Relaxed structures from a DFT study of O on As's site in Al4Sb3As (P-43m)

They can include metastable forms and reference structures, such as a clean host or a free molecule. Learned potentials proposed many of the starting structures, and made any amorphous part.

A periodic cell (Al24As5OSb18, charge +1), relaxed in r2SCAN+rVV10:
48
Lattice="-6.0351 -6.0351 6.0351 -6.0351 6.0351 6.0351 -6.0351 0 -12.0703" pbc="T T T"
Sb -9.114 0.109 -8.957
Al -7.461 1.556 -7.45
Sb -9.038 -3.014 -6.081
Sb -9.155 3.175 -6.088
As -6.031 0.061 -5.988
Al -10.756 -4.735 -5.002
Al -10.596 1.46 -4.658
Al -7.478 -1.446 -4.586
Al -4.497 1.455 -4.517
Sb -12.025 -3.142 -3.18
Sb -9.048 0.022 -3.043
Sb -11.973 2.991 -2.971
Sb -2.853 0.032 -2.901
Al -10.606 -1.52 -1.542
Al -4.599 -1.352 -1.445
Al -13.482 1.42 -1.443
Al -7.485 1.467 -1.437
Al -10.619 4.702 -1.448
Al -16.793 -1.03 -1.305
O -17.716 0.385 -0.383
Sb -9.031 -3.042 -0.035
As -12.054 -0.074 -0.034
Sb -9.082 3.054 -0.03
As -6.044 0.052 0.058
Al -7.499 -1.457 1.446
Al -10.629 1.438 1.4
Al -7.495 4.572 1.445
Al -13.511 -1.476 1.453
Al -4.588 1.562 1.476
Al -1.951 -1.917 1.948
Sb -15.185 0.04 2.845
Sb -12.046 -3.027 3.026
Sb -6.01 -3.028 3.015
Sb -9.036 0.028 3.008
Sb -12.035 3.04 3.007
Sb -5.99 3.186 3.131
Al -13.54 1.432 4.492
Al -10.538 -1.502 4.578
Al -4.627 -1.429 4.619
Al -7.422 1.461 4.563
Al -7.078 -4.74 4.741
Sb -8.908 -3.132 5.992
As -12.095 -0.064 5.966
Sb -9.117 2.978 5.952
As -6.078 -0.003 6.072
Al -10.687 1.413 7.415
Al -7.516 -1.481 7.512
Sb -9.071 0.052 9.029

A periodic cell (Al24As5OSb18, charge -1), relaxed in r2SCAN+rVV10:
48
Lattice="-6.0351 -6.0351 6.0351 -6.0351 6.0351 6.0351 -6.0351 0 -12.0703" pbc="T T T"
Al -7.51 1.53 -7.586
Sb -9.124 3.161 -6.156
Sb -8.919 -2.982 -6.097
As -6.037 0.064 -6.109
Al -10.379 -4.844 -4.894
Al -10.563 1.498 -4.675
Al -7.429 -1.4 -4.625
Al -4.585 1.454 -4.621
Al -13.503 -1.487 -4.542
Sb -12.066 3.192 -3.26
Sb -11.921 -3.197 -3.231
Sb -9.04 0.019 -3.06
Sb -3.092 -0.047 -3.036
Sb -6.016 3 -3.023
Sb -15.128 -0.104 -2.877
Al -10.594 -1.533 -1.564
Al -13.455 1.524 -1.63
Al -10.615 4.635 -1.534
Al -4.644 -1.466 -1.414
Al -7.479 1.421 -1.425
Al -17.015 -0.766 -0.756
O -0.786 -0.319 -0.296
As -12.034 -0.013 -0.126
Sb -9.014 -3.035 -0.019
Sb -9.076 3.025 -0.033
As -6.049 0.006 0.114
Al -1.52 -1.287 1.099
Al -13.477 -1.478 1.384
Al -10.614 1.406 1.397
Al -7.469 -1.549 1.549
Al -7.491 4.526 1.502
Al -4.666 1.573 1.614
Sb -14.96 0.001 3.016
Sb -9.042 -0.008 3.025
Sb -3.026 -0.022 2.951
Sb -12.069 3.004 2.988
Sb -6.094 -3.227 3.202
Sb -5.988 3.249 3.278
Al -10.582 -1.495 4.608
Al -4.585 -1.498 4.581
Al -13.439 1.417 4.617
Al -7.475 1.481 4.588
Al -7.56 -4.945 4.789
As -6.035 -0.007 6.032
Sb -9.036 -3.101 6.084
As -12.046 -0.065 6.092
Sb -9.146 2.95 6.055
Al -10.605 1.354 7.591

A periodic cell (Al24As5OSb18, atomic moments summing to 0.3 μB), relaxed in r2SCAN+rVV10:
48
Lattice="-6.0351 -6.0351 6.0351 -6.0351 6.0351 6.0351 -6.0351 0 -12.0703" pbc="T T T"
Sb -9.096 0.036 -8.989
Al -7.505 1.534 -7.476
Sb -9.06 -3.032 -6.056
Sb -9.156 3.157 -6.077
As -6.041 0.05 -6.011
Al -10.781 -4.765 -4.981
Al -7.489 -1.448 -4.595
Al -10.62 1.481 -4.618
Al -4.521 1.441 -4.523
Sb -12.032 -3.147 -3.169
Sb -6.018 -2.999 -3.027
Sb -9.055 0.017 -3.035
Sb -12.056 3.024 -3.003
Sb -6.024 3.003 -3.002
Sb -2.879 0.037 -2.899
Al -10.618 -1.524 -1.532
Al -13.51 1.435 -1.462
Al -10.636 4.657 -1.467
Al -4.583 -1.394 -1.435
Al -7.486 1.451 -1.421
Al -16.818 -1.064 -1.276
O -17.675 0.401 -0.409
Sb -9.036 -3.044 -0.023
As -12.07 -0.063 -0.039
Sb -9.083 3.047 -0.016
As -6.028 0.041 0.064
Al -10.638 1.429 1.41
Al -13.52 -1.47 1.456
Al -7.485 -1.468 1.46
Al -4.571 1.549 1.512
Al -7.5 4.582 1.456
Al -1.591 -1.532 1.56
Sb -15.189 0.038 2.867
Sb -6.031 -3.055 3.048
Sb -9.038 0.018 3.013
Sb -6.007 3.172 3.134
Al -13.54 1.42 4.509
Al -10.545 -1.508 4.591
Al -4.619 -1.443 4.615
Al -7.46 1.479 4.587
Al -7.094 -4.785 4.782
Sb -8.917 -3.135 5.998
As -12.083 -0.057 5.99
Sb -9.098 3.002 6.02
As -6.069 0.011 6.066
Al -7.504 -1.475 7.5
Al -10.663 1.422 7.45
Sb -9.078 0.007 9.046

A periodic cell (Al24As5OSb18, charge -1), relaxed in r2SCAN+rVV10 with forces of up to 0.36 eV/Å left:
48
Lattice="-6.0351 -6.0351 6.0351 -6.0351 6.0351 6.0351 -6.0351 0 -12.0703" pbc="T T T"
Al -7.501 1.397 -7.601
Sb -9.009 -2.988 -6.114
As -6.045 -0.003 -6.097
Sb -9.003 2.987 -6.108
Al -10.462 -4.838 -4.896
Al -10.666 1.51 -4.65
Al -7.513 -1.412 -4.631
Al -4.639 1.443 -4.594
Sb -12.01 -3.229 -3.251
Sb -12.176 3.268 -3.322
Sb -9.118 0.021 -3.053
Sb -6.119 -3.034 -3.049
Sb -3.141 -0.002 -2.968
Sb -6.078 2.995 -2.999
Al -10.67 -1.549 -1.574
Al -13.485 1.577 -1.647
Al -10.665 4.571 -1.546
Al -4.72 -1.467 -1.426
Al -7.546 1.409 -1.401
Al -16.528 -1.176 -1.218
As -12.104 0.001 -0.142
O -17.011 0.06 -0.098
Sb -9.096 -3.026 -0.004
Sb -9.114 3.029 -0.004
As -6.128 -0.018 0.131
Al -1.647 -1.037 1.028
Al -13.503 -1.471 1.397
Al -10.682 1.415 1.4
Al -7.577 4.603 1.516
Al -7.535 -1.57 1.598
Al -4.735 1.569 1.609
Sb -15.055 -0.03 2.991
Sb -9.112 0.013 3.043
Sb -3.159 -0.034 3
Sb -6.086 3.229 3.249
Sb -6.234 -3.287 3.296
Al -10.677 -1.457 4.619
Al -4.691 -1.52 4.571
Al -13.554 1.428 4.597
Al -7.575 1.503 4.641
Al -7.638 -5.06 5.065
As -6.083 0.003 6.014
Sb -9.158 -3.061 6.071
As -12.135 -0.015 6.081
Sb -9.212 3.02 6.096
Al -7.485 -1.516 7.434
Al -10.724 1.43 7.591
Sb -9 -0.022 8.993

A periodic cell (Al48As11OSb36, charge +1), relaxed in r2SCAN+rVV10:
96
Lattice="6.0351 12.0703 6.0351 6.0351 6.0351 -12.0703 -6.0351 12.0703 -6.0351" pbc="T T T"
Sb 0.062 15.015 -15.016
Al 1.474 16.721 -13.54
Sb 3.175 8.942 -12.106
Sb 3.036 15.123 -12.108
As 0.017 18.124 -12.081
Sb 3.022 21.119 -12.099
As 0.044 12.012 -12.04
Al 4.6 10.63 -10.641
Al 1.473 13.545 -10.648
Al -1.432 16.675 -10.639
Al 4.599 16.679 -10.636
Al 1.459 19.57 -10.625
Al 4.597 22.684 -10.641
Sb 6.076 8.938 -9.233
Sb 0.015 9.06 -9.055
Sb -3.013 12.126 -9.05
Sb 3.036 12.091 -9.082
Sb 0.046 15.135 -9.073
Sb 6.059 15.12 -9.067
Sb 3.024 18.119 -9.061
Sb 3.019 24.122 -9.066
Sb 2.938 6.097 -8.984
Sb 6.043 21.123 -9.049
Al 7.5 10.554 -7.586
Al 4.645 7.505 -7.509
Al 1.463 10.652 -7.505
Al 4.602 13.538 -7.507
Al -1.402 13.563 -7.523
Al 1.456 16.71 -7.46
Al 7.489 16.719 -7.503
Al 4.573 19.569 -7.485
Al 7.557 22.632 -7.487
Al 1.436 22.703 -7.482
Al 4.596 25.511 -7.442
O -5.643 12.466 -6.432
Sb 3.037 3.04 -6.069
Sb 3.031 9.057 -6.083
Sb -3.134 9.215 -6.069
As 6.02 11.999 -6.115
As 0.007 12.088 -6.06
Sb 8.966 15.012 -6.093
Sb -3.009 15.104 -6.094
Sb 3.024 15.102 -6.053
As 6.027 18.121 -6.042
As -0.003 18.155 -5.993
Sb 3.002 21.137 -6.031
Al -4.72 13.385 -5.014
Al 1.453 7.504 -4.619
Al -1.445 10.64 -4.606
Al 4.58 10.611 -4.606
Al 7.42 13.432 -4.608
Al 1.461 13.524 -4.61
Al -1.453 16.66 -4.588
Al 4.58 16.672 -4.594
Al 7.484 19.578 -4.638
Al 4.571 22.679 -4.564
Al 1.436 19.634 -4.511
Al 10.14 16.177 -4.111
Sb -3.123 12.116 -3.186
Sb 3.043 6.08 -3.052
Sb 0.045 3.028 -3.019
Sb -3.016 6.064 -3.016
Sb 0.011 9.075 -3.045
Sb 6.04 9.065 -3.028
Sb 3.023 12.074 -3.039
Sb 0.002 15.082 -3.041
Sb 6.025 15.079 -3.041
Sb 3.005 18.116 -3.011
Sb 0.021 21.287 -2.895
Al 1.482 4.638 -1.487
Al -1.421 7.506 -1.464
Al 1.45 10.642 -1.459
Al -1.489 13.515 -1.518
Al 4.587 13.513 -1.459
Al 1.445 16.642 -1.454
Al -1.409 19.561 -1.464
Al 4.514 19.629 -1.451
Al 4.599 7.507 -1.448
Al 7.402 16.663 -1.41
Al 1.305 23.108 -1.309
As 0.016 6.048 -0.017
Sb 3.023 9.078 -0.009
As 0.007 12.093 -0.013
As 6.039 12.087 0.003
Sb 3.02 15.078 -0.004
As 0.006 18.103 -0.012
As 5.962 18.143 0.024
Al 1.456 7.506 1.427
Al 7.508 13.55 1.414
Al 1.465 19.56 1.395
Al 4.586 10.636 1.452
Al 1.498 13.515 1.494
Al 4.558 16.646 1.472
Sb 3.028 6.061 2.997
Sb 3.167 12.117 3.128
Al 4.997 13.381 4.725

A periodic cell (Al48As11OSb36, charge -1), relaxed in r2SCAN+rVV10:
96
Lattice="6.0351 12.0703 6.0351 6.0351 6.0351 -12.0703 -6.0351 12.0703 -6.0351" pbc="T T T"
Sb 3.01 12.086 -15.087
Al 1.448 16.687 -13.6
As -0.023 12.118 -12.084
Sb 3.012 15.095 -12.141
As 0.014 18.12 -12.113
Sb 3.026 21.139 -12.069
As 6.029 24.185 -12.06
Al 1.482 13.528 -10.651
Al 4.554 16.666 -10.653
Al 4.638 10.543 -10.636
Al -1.411 16.664 -10.644
Al 1.444 19.564 -10.637
Al 7.463 19.574 -10.606
Al 4.581 22.731 -10.624
Sb 6.19 8.89 -9.242
Sb 5.965 27.325 -9.227
Sb 3.035 12.022 -9.097
Sb 0.062 15.119 -9.064
Sb 5.978 15.061 -9.099
Sb 3.017 18.131 -9.053
Sb 8.98 18.061 -9.074
Sb -0.053 9.085 -9.033
Sb 6.009 21.146 -9.038
Sb 2.999 24.16 -9.049
Sb -3.143 12.046 -8.883
Al 4.642 7.494 -7.584
Al 7.492 10.555 -7.575
Al 4.587 25.685 -7.557
Al 1.448 10.629 -7.489
Al -1.418 13.542 -7.538
Al 4.563 13.491 -7.505
Al 7.396 16.63 -7.511
Al 4.558 19.583 -7.454
Al 1.432 22.712 -7.459
Al 7.49 22.689 -7.469
Al 1.453 16.716 -7.444
Al 10.556 19.201 -7.303
O 11.277 17.796 -6.333
Sb 3.046 9.028 -6.095
Sb -3.141 9.228 -6.062
As 6.029 12.017 -6.094
Sb 8.961 15.051 -6.078
Sb 3.005 3.032 -6.019
As 0.015 12.084 -6.041
Sb 3.017 15.092 -6.04
Sb -2.886 15.151 -6.038
As 6.004 18.113 -6.026
As 0.049 18.21 -5.965
Sb 9.066 21.052 -6.041
Sb 3.007 21.17 -5.989
Al -4.36 13.284 -4.864
Al 10.543 16.824 -4.94
Al 1.493 7.453 -4.613
Al -1.416 10.593 -4.586
Al 4.583 10.601 -4.612
Al 1.449 13.525 -4.583
Al 7.434 13.485 -4.602
Al -1.385 16.72 -4.563
Al 4.555 16.678 -4.568
Al 7.43 19.582 -4.561
Al 4.515 22.782 -4.517
Al 1.419 19.722 -4.431
Sb 9.069 18.105 -3.093
Sb 3.032 5.996 -3.019
Sb 0.06 9.032 -3.036
Sb 6.034 9.058 -3.015
Sb -2.91 12.088 -2.993
Sb 3.03 12.066 -3.027
Sb 0.036 15.117 -2.994
Sb 6.011 15.083 -3.021
Sb -2.998 18.13 -3.017
Sb 3.008 18.155 -2.985
Sb 0.103 21.381 -2.759
Al -1.413 7.476 -1.468
Al 7.486 16.664 -1.472
Al -1.424 19.622 -1.48
Al 1.461 4.529 -1.439
Al 4.588 7.476 -1.439
Al 1.471 10.619 -1.441
Al -1.403 13.547 -1.419
Al 4.584 13.509 -1.425
Al 1.46 16.695 -1.409
Al 4.515 19.631 -1.376
Al 1.083 23.402 -0.741
As 0.011 6.007 -0.011
Sb 3.04 9.054 0.018
As 0.018 12.069 0.012
As 6.024 12.073 0.04
Sb 3.022 15.092 0.025
As 6.01 18.089 0.027
Al 1.451 7.47 1.432
Al 1.464 19.622 1.44
Al 4.616 10.583 1.517
Al 7.497 13.507 1.508
Al 4.607 16.582 1.545
Sb 5.977 14.915 3.189

A periodic cell (Al48As11OSb36, atomic moments summing to 0.3 μB), relaxed in r2SCAN+rVV10:
96
Lattice="6.0351 12.0703 6.0351 6.0351 6.0351 -12.0703 -6.0351 12.0703 -6.0351" pbc="T T T"
Sb 3.01 12.082 -15.082
Al 1.452 16.672 -13.56
Sb 3.027 15.11 -12.1
As 0.013 18.11 -12.093
Sb 3.018 21.108 -12.088
As 0.034 12.009 -12.041
Al 4.595 10.609 -10.637
Al 1.465 13.53 -10.641
Al -1.435 16.666 -10.643
Al 4.592 16.663 -10.628
Al 7.529 19.533 -10.56
Al 1.448 19.551 -10.627
Al 4.594 22.681 -10.631
Sb 6.07 8.926 -9.216
Sb 3.032 12.074 -9.075
Sb 0.035 15.121 -9.066
Sb 6.053 15.106 -9.058
Sb 3.02 18.111 -9.053
Sb 3.015 24.114 -9.053
Sb 0.008 9.043 -9.046
Sb -3.024 12.097 -9.04
Sb 6.038 21.112 -9.04
Sb 6.025 27.108 -9.011
Al 7.487 10.541 -7.572
Al 4.607 7.477 -7.525
Al 1.455 10.637 -7.495
Al -1.419 13.549 -7.515
Al 4.599 13.52 -7.497
Al 1.45 16.694 -7.456
Al 7.509 16.671 -7.479
Al 4.58 19.549 -7.468
Al 7.551 22.622 -7.472
Al 1.438 22.686 -7.476
Al 4.595 25.525 -7.453
O -5.599 12.499 -6.463
Sb 3.024 9.041 -6.073
Sb -3.14 9.197 -6.058
As 6.023 11.996 -6.095
As 0 12.078 -6.05
Sb -3.018 15.087 -6.072
Sb 9.195 20.998 -6.065
Sb 3.028 27.163 -6.058
Sb 8.995 15.03 -6.026
Sb 3.022 15.092 -6.042
As -0.006 18.142 -5.986
As 6.043 18.106 -6.03
Sb 3.002 21.119 -6.018
Al -4.736 13.361 -4.994
Al 1.442 7.489 -4.612
Al -1.456 10.629 -4.597
Al 4.574 10.601 -4.605
Al 7.441 13.444 -4.599
Al 1.453 13.514 -4.598
Al -1.46 16.648 -4.581
Al 4.587 16.662 -4.585
Al 7.505 19.552 -4.596
Al 4.574 22.672 -4.557
Al 10.494 16.53 -4.473
Al 1.429 19.622 -4.497
Sb -3.13 12.102 -3.167
Sb 0.021 3.007 -3.001
Sb 3.037 6.062 -3.046
Sb 0 9.061 -3.034
Sb 6.034 9.053 -3.024
Sb 3.016 12.06 -3.027
Sb -0.002 15.075 -3.025
Sb 6.026 15.065 -3.028
Sb 3.004 18.103 -3.002
Sb 9.002 18.093 -2.975
Sb 0.019 21.27 -2.882
Al 1.476 4.613 -1.48
Al -1.434 7.488 -1.455
Al -1.498 13.499 -1.509
Al 4.592 7.493 -1.442
Al 1.443 10.625 -1.448
Al 4.582 13.504 -1.448
Al 1.437 16.641 -1.435
Al 7.423 16.654 -1.421
Al -1.444 19.572 -1.443
Al 4.512 19.616 -1.433
Al 1.287 23.091 -1.281
As 0.011 6.033 -0.012
Sb 3.021 9.064 0.004
As 0.001 12.082 -0.003
As 6.038 12.072 0.01
Sb 3.011 15.067 0.011
As -0.001 18.108 -0.001
As 5.967 18.124 0.024
Al 1.449 7.488 1.438
Al 7.502 13.539 1.433
Al 1.445 19.573 1.436
Al 4.586 10.626 1.468
Al 4.56 16.637 1.48
Sb 3.023 6.045 3.01
Sb 3.156 12.102 3.141
Al 4.984 13.35 4.757

A periodic cell (Al24As5OSb18, charge +1), relaxed in r2SCAN+rVV10 with forces of up to 0.12 eV/Å left:
48
Lattice="-6.0351 -6.0351 6.0351 -6.0351 6.0351 6.0351 -6.0351 0 -12.0703" pbc="T T T"
Al -7.452 1.493 -7.533
Al -10.667 -1.445 -7.415
Sb -9.066 -3.052 -6.058
As -6.089 -0.004 -6.069
Sb -9.05 3.028 -6.083
Al -10.626 -4.896 -4.914
Al -10.593 1.42 -4.662
Al -7.516 -1.466 -4.609
Al -4.652 1.44 -4.636
Al -13.508 -1.473 -4.549
Sb -11.999 -3.201 -3.233
Sb -3.111 -0.068 -3.069
Sb -6.049 -3.015 -3.037
Sb -15.097 -0.016 -3.006
Sb -9.079 -0.022 -3.039
Sb -11.964 2.985 -3.01
Sb -6.04 3.003 -3.02
Al -10.679 -1.534 -1.562
Al -13.503 1.448 -1.473
Al -7.543 1.473 -1.472
Al -4.696 -1.402 -1.406
Al -10.602 4.651 -1.446
Al -16.647 -1.165 -1.164
As -12.091 -0.062 -0.057
Sb -9.107 -3.021 -0.03
O -17.307 -0.005 -0.031
As -6.117 0.068 0.03
Sb -9.091 3.027 0.005
Al -13.516 -1.487 1.438
Al -7.551 -1.432 1.415
Al -10.664 1.416 1.402
Al -4.716 1.519 1.527
Al -7.481 4.546 1.458
Al -1.868 -1.856 1.848
Sb -6.001 -2.972 2.956
Sb -15.097 0 2.953
Sb -9.081 0.018 3.016
Sb -3.116 0.064 3.068
Sb -6.003 3.196 3.199
Al -7.934 -4.171 4.208
Al -13.577 1.473 4.542
Al -10.697 -1.398 4.576
Al -7.477 1.464 4.562
As -12.174 0.003 6.014
As -6.098 0.004 6.048
Sb -9.165 2.962 5.977
Sb -9.177 -2.941 6.114
Al -10.676 1.352 7.467

A periodic cell (Al48As11OSb36, charge -1), relaxed in r2SCAN+rVV10 with forces of up to 0.17 eV/Å left:
96
Lattice="6.0351 12.0703 6.0351 6.0351 6.0351 -12.0703 -6.0351 12.0703 -6.0351" pbc="T T T"
Al 1.405 16.644 -13.605
Al 4.585 25.656 -13.484
As -0.016 12.146 -12.125
Sb 3.004 15.089 -12.137
As 0.008 18.099 -12.097
As 6.047 18.094 -12.053
Sb 3.012 21.12 -12.072
As 6.023 24.173 -12.038
Al 1.484 13.518 -10.651
Al 4.552 16.652 -10.653
Al 4.606 10.543 -10.643
Al -1.419 16.656 -10.625
Al 1.436 19.552 -10.63
Al 7.464 19.556 -10.584
Al 4.564 22.712 -10.617
Al 7.441 25.662 -10.581
Sb 6.133 8.854 -9.255
Sb 5.878 27.395 -9.28
Sb 3.025 12.012 -9.081
Sb -2.95 12.102 -9.059
Sb 5.975 15.048 -9.091
Sb 0.083 15.119 -9.057
Sb 3.02 18.119 -9.051
Sb 9.037 24.153 -9.052
Sb 9.009 18.107 -8.999
Sb 6.005 21.137 -9.034
Sb 2.991 24.155 -9.044
Al 4.616 7.465 -7.561
Al 7.475 10.523 -7.594
Al 4.576 25.715 -7.58
Al 1.449 10.609 -7.478
Al 4.561 13.479 -7.499
Al -1.374 13.557 -7.504
Al 7.404 16.621 -7.515
Al 4.571 19.561 -7.455
Al 1.429 22.706 -7.454
Al 7.476 22.709 -7.478
Al 1.466 16.709 -7.436
Al 10.536 19.098 -7.014
Sb 3.047 9.016 -6.072
As 6.032 11.997 -6.097
O -4.892 12.121 -6.065
Sb 2.997 3.012 -5.994
Sb -2.963 9.034 -5.982
As 0.024 12.066 -6.019
Sb -2.911 15.126 -6.034
Sb 3.023 15.076 -6.03
Sb 8.973 15.094 -6.025
As 6.013 18.102 -6.016
As 0.045 18.182 -5.953
Sb 3.008 21.143 -6
Sb 9.007 21.094 -6.036
Al 10.469 17.07 -5.001
Al -4.381 13.273 -4.852
Al 1.498 7.436 -4.596
Al 4.584 10.6 -4.601
Al 1.457 13.518 -4.567
Al 7.434 13.483 -4.608
Al 4.568 16.661 -4.568
Al 4.61 22.742 -4.615
Al -1.375 10.585 -4.539
Al -1.398 16.697 -4.55
Al 7.424 19.595 -4.544
Al 1.439 19.681 -4.436
Sb 3.03 5.987 -2.988
Sb 0.083 9.005 -2.992
Sb 6.029 9.045 -3.003
Sb -2.946 12.047 -2.992
Sb 3.033 12.054 -3.007
Sb 0.03 15.097 -2.98
Sb 6.009 15.061 -3.009
Sb -2.995 18.124 -2.995
Sb 3.014 18.113 -2.975
Sb 8.992 18.102 -3.022
Sb 5.976 21.138 -2.98
Sb 0.082 21.326 -2.78
Al -1.423 7.457 -1.452
Al 1.437 4.505 -1.446
Al 4.586 7.474 -1.415
Al 1.484 10.609 -1.41
Al -1.423 13.522 -1.425
Al 4.575 13.507 -1.409
Al 7.47 16.629 -1.437
Al 1.45 16.678 -1.387
Al 4.603 19.51 -1.381
Al 1.636 22.969 -1.166
As 0.013 5.994 -0.001
Sb 3.054 9.052 0.062
As 6.027 12.069 0.051
Sb 3.018 15.081 0.05
As 6.037 18.016 0.079
Al 1.446 7.458 1.445
Al 4.597 10.634 1.55
Al 7.448 13.531 1.533
Al 4.609 16.53 1.609
Sb 5.927 14.839 3.287

A periodic cell (Al24As5OSb18, charge -1), relaxed in r2SCAN+rVV10 with forces of up to 0.24 eV/Å left:
48
Lattice="-6.0351 -6.0351 6.0351 -6.0351 6.0351 6.0351 -6.0351 0 -12.0703" pbc="T T T"
Sb -8.82 -0.021 -9.246
Al -7.429 1.484 -7.514
Sb -9.085 2.995 -6.052
Sb -9.005 -2.877 -6.04
As -12.059 0.003 -6.036
As -5.937 0.086 -5.994
Al -10.933 -4.35 -4.916
Al -7.418 -1.362 -4.578
Al -10.603 1.423 -4.558
Al -4.442 1.468 -4.446
Sb -12.082 3.027 -3.056
Sb -6.004 -2.961 -3.011
Sb -12.066 -2.887 -2.99
Sb -9.004 0.029 -2.963
Sb -2.751 0.123 -2.758
Al -13.591 1.491 -1.468
Al -10.623 4.662 -1.521
Al -10.601 -1.395 -1.397
Al -4.502 -1.414 -1.446
Al -7.439 1.495 -1.399
Sb -9.02 -3.007 0.013
As -5.979 0.01 0.024
As -12.103 0.055 -0.005
Sb -9.056 3.108 -0.019
Al -13.582 -1.406 1.431
Al -10.633 1.51 1.416
Al -4.476 1.481 1.422
Al -7.436 -1.458 1.477
Al -7.494 4.642 1.498
Sb -15.274 0.152 2.804
Sb -12.076 -2.966 3.014
Sb -9.073 0.01 2.959
Sb -6.039 2.962 2.969
Sb -6.037 -3.017 3.126
Al -4.477 -1.357 4.478
Al -13.579 1.457 4.49
Al -10.594 -1.432 4.592
Al -7.488 1.41 4.555
Al -4.908 4.493 4.806
Al -6.875 -4.688 5.186
O -6.184 5.16 5.864
Sb -8.946 -3.005 5.992
As -12.11 0.024 6.005
Sb -9.071 2.939 6.031
Al -7.266 4.504 7.142
Al -10.683 1.463 7.532
Al -7.588 -1.364 7.569
Sb -9.267 -0.03 9.228

A periodic cell (Al24As5OSb18, atomic moments summing to 0.3 μB), relaxed in r2SCAN+rVV10 with forces of up to 0.11 eV/Å left:
48
Lattice="-6.0351 -6.0351 6.0351 -6.0351 6.0351 6.0351 -6.0351 0 -12.0703" pbc="T T T"
Al -7.553 1.516 -7.511
Sb -8.995 -2.963 -6.057
As -6.045 0.08 -6.053
Sb -9.186 3.13 -6.075
Al -7.439 -1.409 -4.594
Al -10.619 1.461 -4.598
Al -4.562 1.471 -4.577
Al -10.497 -4.478 -4.502
Sb -12.097 3.144 -3.181
Sb -12.058 -2.974 -2.993
Sb -6.036 -3.018 -3.013
Sb -9.051 0.006 -3.028
Sb -3.011 -0.03 -3.011
Sb -6.049 3.012 -3.026
Sb -15.188 -0.052 -2.916
Al -13.527 1.511 -1.545
Al -10.663 4.616 -1.481
Al -4.605 -1.459 -1.439
Al -10.599 -1.426 -1.423
Al -7.484 1.429 -1.429
Sb -9.011 -3.027 0.004
As -12.081 0.048 -0.044
Sb -9.087 3.025 -0.033
As -6.036 -0.018 0.057
Al -13.529 -1.435 1.408
Al -10.63 1.452 1.441
Al -7.501 4.563 1.423
Al -7.459 -1.528 1.531
Al -4.564 1.46 1.485
Sb -2.906 -0.045 2.892
Sb -15.044 -0.001 3.046
Sb -9.065 -0.028 3.008
Sb -6.071 3.02 3.032
Sb -6.043 -3.181 3.148
Al -4.553 -1.467 4.533
Al -10.553 -1.537 4.588
Al -13.452 1.413 4.619
Al -7.505 1.416 4.574
Al -7.324 -4.992 4.75
Al -4.979 4.755 4.753
O -6.47 5.602 5.606
Sb -8.934 -3.17 6.017
As -6.04 -0.018 6.03
Sb -9.05 3.009 6.018
As -12 -0.057 6.057
Al -7.328 4.738 7.076
Al -7.519 -1.459 7.501
Al -10.589 1.433 7.516

A periodic cell (Al24As5OSb18, charge +1), relaxed in HSE06:
48
Lattice="-6.0351 -6.0351 6.0351 -6.0351 6.0351 6.0351 -6.0351 0 -12.0703" pbc="T T T"
Sb -9.117 0.097 -8.956
Al -7.469 1.55 -7.459
Sb -9.038 -3.015 -6.087
Sb -9.151 3.171 -6.082
As -6.03 0.057 -5.994
Al -10.75 -4.73 -5.002
Al -7.484 -1.447 -4.585
Al -10.597 1.464 -4.647
Al -4.499 1.462 -4.519
Sb -12.034 -3.137 -3.177
Sb -6.005 -2.993 -3.033
Sb -9.047 0.022 -3.042
Sb -11.987 2.991 -2.969
Sb -2.863 0.031 -2.904
Al -10.601 -1.521 -1.543
Al -10.615 4.689 -1.452
Al -4.592 -1.365 -1.447
Al -13.484 1.419 -1.446
Al -7.487 1.469 -1.442
Al -16.789 -1.033 -1.314
O -17.711 0.389 -0.391
Sb -9.028 -3.037 -0.032
As -12.051 -0.07 -0.033
Sb -9.076 3.053 -0.025
As -6.039 0.05 0.053
Al -7.497 -1.458 1.449
Al -10.623 1.444 1.407
Al -7.499 4.577 1.448
Al -13.512 -1.474 1.456
Al -4.582 1.555 1.481
Al -1.958 -1.922 1.954
Sb -15.183 0.036 2.851
Sb -12.047 -3.025 3.026
Sb -6.001 -3.023 3.012
Sb -9.033 0.025 3.004
Sb -5.999 3.18 3.124
Al -13.543 1.44 4.49
Al -10.534 -1.504 4.572
Al -4.624 -1.431 4.619
Al -7.434 1.465 4.562
Al -7.077 -4.733 4.731
Sb -8.906 -3.128 6.004
As -12.093 -0.061 5.966
Sb -9.121 2.973 5.966
As -6.074 0.004 6.068
Al -10.683 1.411 7.422
Al -7.516 -1.475 7.515
Sb -9.069 0.053 9.031

A periodic cell (Al24As5OSb18, net moment 1 μB), relaxed in HSE06:
48
Lattice="-6.0351 -6.0351 6.0351 -6.0351 6.0351 6.0351 -6.0351 0 -12.0703" pbc="T T T"
Sb -9.098 0.029 -8.985
Al -7.515 1.528 -7.481
Sb -9.057 -3.027 -6.071
Sb -9.158 3.157 -6.069
As -6.041 0.046 -6.01
Al -10.769 -4.752 -4.984
Al -7.495 -1.454 -4.59
Al -10.623 1.484 -4.608
Al -4.518 1.447 -4.521
Sb -12.046 -3.143 -3.166
Sb -6.016 -3 -3.029
Sb -9.054 0.017 -3.035
Sb -12.067 3.02 -3
Sb -6.024 3.004 -3.003
Sb -2.882 0.026 -2.9
Al -10.611 -1.528 -1.537
Al -13.508 1.435 -1.465
Al -10.639 4.644 -1.471
Al -4.576 -1.408 -1.431
Al -7.489 1.452 -1.426
Al -16.808 -1.056 -1.289
O -17.665 0.416 -0.421
Sb -9.034 -3.04 -0.019
As -12.065 -0.063 -0.04
Sb -9.079 3.045 -0.016
As -6.027 0.037 0.061
Al -10.631 1.431 1.415
Al -13.521 -1.473 1.457
Al -7.486 -1.469 1.466
Al -4.568 1.54 1.524
Al -7.502 4.577 1.457
Al -1.596 -1.533 1.565
Sb -15.188 0.026 2.87
Sb -6.018 -3.048 3.04
Sb -9.039 0.015 3.013
Sb -6.012 3.17 3.135
Al -13.547 1.429 4.504
Al -10.541 -1.513 4.586
Al -4.617 -1.438 4.61
Al -7.472 1.482 4.587
Al -7.092 -4.771 4.769
Sb -8.918 -3.134 6.018
As -12.086 -0.058 5.985
Sb -9.099 2.996 6.032
As -6.07 0.014 6.066
Al -10.662 1.422 7.449
Al -7.509 -1.469 7.507
Sb -9.076 0.02 9.044
